First-principles data

At the r²SCAN level, a Ga atom occupying a Sn lattice site in beta-Sn3N4 (site fraction 1/12) (remark: doubtful) shows a total spin moment per cell of 1 μ_B and a largest on-site spin moment of 0.244 μ_B.
At the PBEsol level, Y substituting for Hf in monoclinic HfO2 (space group P21/c) (25% Y) (remark: doubtful) shows a total spin moment per cell of 0.009 μ_B and a largest on-site spin moment of 0.004 μ_B.
According to WC, a La atom occupying a Ca lattice site in cotunnite-type CaH2 (space group Pnma) (site fraction 1/8) (remark: doubtful) has a total spin moment per cell of 0.303 μ_B and a largest on-site spin moment of 0.049 μ_B.
According to rSCAN, the neutral In vacancy (site 1 of 3) in Sc3In3GaN7 (space group Cm) (42-atom host supercell) (remark: doubtful: the moment doesn't fit the electron count, so bands are partly filled on this k-mesh) has a total spin moment per cell of 2.006 μ_B and a largest on-site spin moment of 0.270 μ_B.
At the PBEsol level, Ta substituting for Ru in RuSe2 (space group Pa-3) (1 in 8) (remark: doubtful: the moment doesn't fit the electron count, so bands are partly filled on this k-mesh) shows a total spin moment per cell of 1.157 μ_B and a largest on-site spin moment of 0.382 μ_B.
At the PBEsol level, a B atom occupying a C lattice site (site 1 of 5) in ordered Sn0.2Si0.8C (space group R3m) (6.67% B doping) (remark: doubtful) shows a total spin moment per cell of 0.120 μ_B and a largest on-site spin moment of 0.020 μ_B.
According to PBEsol+U, the neutral Mn vacancy in Na2Mn2AsSb (space group P4mm) (24-atom host supercell) (remark: doubtful: the moment doesn't fit the electron count, so bands are partly filled on this k-mesh) has a total spin moment per cell of 3.88 μ_B and a largest on-site spin moment of 4.243 μ_B.
At the PBE level, a Cl atom occupying a S lattice site (site 2 of 4) in HfSnS4 (space group P3m1) (site fraction 1/16) (remark: doubtful) shows a total spin moment per cell of 0.000 μ_B and a largest on-site spin moment of 0.000 μ_B.